When Pd1 Pt1 Sc2 (space group P4/mmm) is calculated with DFT-HSE06, the volume is 17.9 Å³/atom.
When Cd1 Se7 Zn6 (space group R3m) is calculated with PET-OMAD-S (machine-learned potential), the bulk modulus is 60 GPa.